Calculated properties

[PET-OMAD-S (machine-learned potential)] TaNbSb2 (Imm2): atomic volume = 20.7 Å3/atom
[PBE] monoclinic Ge1 Ni4 Pt4 Si7 (Pm): near-Fermi-level density of states (DOS, window half-width ≈ 0.4 eV) = 0.322 states/eV per atom